Simulation summary

| Formula | Space group | System | Theory | Result |
|---|---|---|---|---|
| Ba3In2O6 | I4/mmm | -0.75% uniaxial strain along [100] | DFT-r2SCAN | directional harmonic mean hole mass ⟨1/m$_{h}$*⟩⁻¹ 0.925 m0; strain energy 0.230 meV per atom; applied uniaxial stress (σ > 0 for tension) -0.484 GPa |
| ordered Hf$_{0.6}$Ti$_{0.4}$O$_{2}$ | R-3m, rhombohedral | - | DFT-r2SCAN | directional harmonic mean hole mass ⟨1/m$_{h}$*⟩⁻¹ 0.702 m0 |
| Al2BGaInP5 | Cm | - | DFT-PBEsol | directional harmonic mean hole mass ⟨1/m$_{h}$*⟩⁻¹ 0.409 m0 |
| beta-TeO$_{3}$ | - | uniaxial strain ∥ [0001]: -2.4% | DFT-PBEsol | directional harmonic mean hole mass ⟨1/m$_{h}$*⟩⁻¹ 2.399 m0; strain energy 3.888 meV per atom; applied uniaxial stress (σ > 0 for tension) -4.324 GPa |